DFT results

According to r2SCAN, the (100) surface plane of Sr$_{4}$W$_{3}$S$_{7}$ (#225) has an E$_{surf}$ of 0.39 J/m2.
According to r2SCAN+rVV10, the (100) surface plane of Tb$_{2}$CdTe$_{4}$ (#227) (remark: may be polar) has an E$_{surf}$ of 0.59 J/m2.
According to r2SCAN, the (0001) surface plane of Hf$_{2}$TaW$_{3}$ (#166) has an E$_{surf}$ of 3.24 J/m2.
According to r2SCAN, the (111) surface plane of Ag$_{2}$SiTe$_{3}$ (#9) has an E$_{surf}$ of 0.27 J/m2.
According to r2SCAN+rVV10, the (011) surface of (CO2)(TeF6) (P2/m) has an E$_{surf}$ of 0.11 J/m2.
At the r2SCAN+rVV10 level, the (112) surface of BaSr3Ti4O12 (Im-3m) shows an E$_{surf}$ of 1.43 J/m2.
At the r2SCAN+U+rVV10 level, the (100) surface of inverse spinel CuGa2O4 (Imma) (remark: may be polar) shows an E$_{surf}$ of 2.36 J/m2.
According to r2SCAN, the (010) surface of TaPd3 (Pmmn) has an E$_{surf}$ of 1.91 J/m2.